DFT results

initially bare Cu(100), after adsorbing 3.9 I per nm², removal of one surface atom as CuI2(g), 1.01 nm² cell; rev-vdW-DF2//r2SCAN+rVV10 (remark: not checked against measurements; an upper bound); E_removal (easiest site found, any ligands from the surface): 5.00 eV
a free-standing (011) film of 3 cation layers cut from antipolar orthorhombic (Pbca) ZrO2, indexed on a 10.1 × 5.3 × 5.1 Å cell, bare; one-shot HSE06 on r2SCAN+rVV10 orbitals and geometries (remark: not checked against measurements; the film left that phase as it relaxed, and what it became depends on the search; the k-mesh can miss a band edge); VBM depth below the mean vacuum level of the two faces: 7.92 eV; Eea averaged over the two sides: 2.41 eV; calculated band gap Eg (counting any surface states): 5.51 eV
aqueous NbO(OH)2-ONbO(OH)2 + F⁻ reaction (Nb–O cleavage, Nb2O5 cluster model), 3 further explicit waters, etchant at 1 mol/L, an alternative to the lowest path found, a path on which the metal first binds the new group; r2SCAN-D4/SMD//B3LYP-D4 (remark: this method missed its lab check; the metal has fewer neighbors than in many solids, so may react far more easily than its film; the metal may hold too few waters; ωB97M-V's barriers on metals are below measured ones; forms with a further bridge, which can be much lower, were left out); activation free energy at 25 °C (largest rise from the reactants or any earlier minimum): 49.0 kJ/mol
hcp ruthenium, Si substitutional adjacent to a Ru vacancy, in the lowest form on its migration path; DFT (PBEsol) (remark: a rival form or path lies close; this method missed its lab check); lowest principal value of the force dipole tensor (positive when it dilates the crystal): -12.9 eV; middle principal value of the elastic dipole tensor Pij (positive = expands the crystal): -10.8 eV; highest principal component of the elastic dipole tensor, P_max (positive for expansion of the host): -7.5 eV
amorphous In-Zn oxide (In:Zn = 1:1), O atom (neighbours Zn at 2.06 Å (which has 4 O), In at 2.11 Å (5 O), In at 2.13 Å (5 O), In at 2.15 Å (6 O); 2.65 Å from the defect) at an O vacancy holding one H (charge +1; as H on metal; the missing O was bonded to 3 In and 1 Zn; nearest metals Zn at 2.0 Å, In at 2.2 Å, In at 2.2 Å, In at 2.7 Å and Zn at 3.3 Å); r2SCAN meta-GGA (remark: not checked against measurements; a learned potential made the glass; without the cell's charged background, about 0.2 eV higher per unit of positive charge; with the core hole its sign may differ); initial-state O 1s core-level shift (CLS) from the mean O binding energy in the defect-free film: 0.33 eV; initial-state O 1s core-level binding energy shift relative to the same atom in the defect-free structure: 0.40 eV
low-density amorphous InGaZnO4 (5.24 g/cm³), In atom (bonded to 5 O; 3.79 Å from the defect) at an O vacancy (charge 0; the missing O was bonded to 2 Ga and 1 Zn; nearest metals Zn at 1.5 Å, Ga at 1.5 Å, Ga at 2.6 Å, In at 3.3 Å and In at 3.8 Å); LAK on r2SCAN geometries (remark: such values missed their lab check, which had only other elements; a learned potential made the glass; includes a lasting rearrangement of the glass); C_Q(¹¹⁵In): 241 MHz
Cu adatom on free-standing 1L 1H-WSe2 with a WSe6 nanopore (one W and all six Se bonded to it absent); r2SCAN+rVV10 (remark: this method missed its lab check; the empty opening is metastable); depth of the deepest binding site below the free-atom energy (positive if bound): 4.63 eV; energy of the Cu atom at its global minimum site, bulk Cu as reference: -0.49 eV; ΔE at the most stable site, relative to an adatom on the defect-free sheet: -3.31 eV
amorphous Al2O3 with 7.2 F per nm², S atom (bonded to 2 H, and to Al of the surface; donating an H bond to F) of intact adsorbed H2S, coverage 0.90 per nm²; r2SCAN ΔSCF on r2SCAN+rVV10 geometries (remark: not checked against measurements; one small patch, and a learned potential made the glass; the surface is metastable, as it has a lower form; a bond of the surface opens); sulfur 2p3/2 core-electron binding energy shift (ΔCEBE) from S bonded to 2 H in gaseous H2S: 0.93 eV; S 2p3/2 CLS in the initial-state approximation, relative to S bonded to 2 H in an isolated H2S molecule: 2.16 eV; final-state relaxation contribution to the S 2p3/2 chemical shift from sulfur bonded to 2 hydrogen atoms in the free H2S molecule: -1.23 eV
gas-phase reaction Al(CH3CH(CH2)CH3)Cl2 → Al(CH3CH(CH2)CH3)Cl + Cl; a collision-limit estimate on ωB97M(2)//PBE0-D3(BJ) with Lindemann falloff (remark: not checked against measurements); log10 of the upper-bound first-order rate constant (s⁻¹) at 300 °C under 100 Pa of N2: -28.6
Nb2CS MAX phase in No. 194, r2SCAN structure; r2SCAN + Boltzmann transport with a constant mean free path (remark: not checked against measurements); transverse orbital magnetoresistance Δρ/ρ at Bλ = 100 T nm (averaged over three axes): 2.0 %; transverse orbital magnetoresistance Δρ/ρ at Bλ = 1000 T nm (averaged over three axes): 52 %; orbital contribution to the longitudinal magnetoresistance at Bλ = 100 T nm, averaged over x, y and z: 0.58 %; orbital contribution to the longitudinal magnetoresistance at Bλ = 1000 T nm, averaged over x, y and z: 11 %
pristine NiAl (110) facet, intact adsorbed NO, coverage 1.08 per nm²; r2SCAN on r2SCAN+rVV10 geometries; adsorbate-modified work function: 4.93 eV
iPr-amd* + CH3OH* → HiPr-amd* + CH3O* on the Co(0001) surface, HiPr-amd: N,N'-diisopropylacetamidine, iPr-amd: N,N'-diisopropylacetamidinate; harmonic transition-state theory on rev-vdW-DF2 (remark: this method missed its lab check on barriers); lg(kf/s⁻¹) at 200 °C, site-normalised, unit coverages: 9.0; lg(kf/s⁻¹) at 300 °C, site-normalised, unit coverages: 9.5; lg(kf/s⁻¹) at 400 °C, site-normalised, unit coverages: 9.8; log₁₀(k_−1/s⁻¹), reverse step, per site with θ = 1 for each reacting adsorbate, T = 300 °C: 7.6